Calculated properties

The (010) surface of Pb3SnS4 in P2_1/m (10.3 Å thin film) was studied in HSEsol, where its valence band maximum below the vacuum level equals 4.9 eV.

A sheet of Zr3S2Se3Te was studied in HSE06 hybrid DFT, where its valence band maximum below the vacuum level equals 5.6 eV.

Within DFT (PBEsol), the neutral O vacancy (next to 1 U) in a sheet of uranyl metaborate (UB2O6) (27-atom supercell) (remark: doubtful) is found to have a valence band maximum below the vacuum level of 5.3 eV.

The (010) surface of Bi3InS6 in P2_1/m (4.0 Å thin film) was studied in DFT (PBEsol), where its valence band maximum below the vacuum level equals 5.6 eV.

The (11-20) surface of LiAuH2 in R-3m (7.8 Å thin film) was studied in optB86b-vdW, where its valence band maximum below the vacuum level equals 5.1 eV.

The (001) surface of VNbO4 in P2/c (10.0 Å thin film) was studied in HSE06 hybrid DFT, where its valence band maximum below the vacuum level equals 6.3 eV.

Within r2SCAN meta-GGA, the (101) surface of NaMgSb in P4/nmm (11.8 Å thin film) is found to have a valence band maximum below the vacuum level of 4.9 eV.

Within DFT-LDA, the (110) surface of zirconia (ZrO2) in Pca2_1 (10.9 Å thin film) is found to have a valence band maximum below the vacuum level of 6.1 eV.

The (010) surface of AgH3NBr in P2_1/m (8.9 Å thin film) was studied in HISS, where its valence band maximum below the vacuum level equals 6.4 eV.

The (110) surface of zinc-blende boron arsenide (11.8 Å thin film) was studied in DFT (PBEsol), where its valence band maximum below the vacuum level equals 5.1 eV.

The (100) surface of Mg3S2Se in Immm (7.4 Å film) was studied in DFT (PBEsol), where its valence band maximum below the vacuum level equals 5.2 eV.

Within HSE06 hybrid DFT, the (010) surface of MgCd2Hg2Te5 in Imm2 (4.6 Å thin film) is found to have a valence band maximum below the vacuum level of 5.7 eV.

The (11-20) surface of In3Al2Sb5 in R3m (6.8 Å thin film) was studied in DFT (PBEsol), where its valence band maximum below the vacuum level equals 4.8 eV.

Within r2SCAN meta-GGA, the (100) surface of CaRhBi in Pnma (3.6 Å thin film) is found to have a valence band maximum below the vacuum level of 3.5 eV.

A sheet of SnGeSe4 in C2/c (1 layer) was studied in N12, where its valence band maximum below the vacuum level equals 5.6 eV.

Within GAM, Zn substituting for Ga (next to 1 Ga, 1 S and 2 Te) in a sheet of Ga2TeS (1 in 16) (remark: doubtful) is found to have a valence band maximum below the vacuum level of 5.2 eV.